DFT results

HSE06 run on KGd(CO3)2 [C2/c] finished: theoretical band gap = 6.15 eV
NEVPT2 run on MgTiTeO6 [P42nm] finished: energy of Ni²⁺'s ³T2 band = 1.08 eV, energy of Ni²⁺'s ³T1(F) band = 1.83 eV, energy of Ni²⁺'s ³T1(P) band = 3.43 eV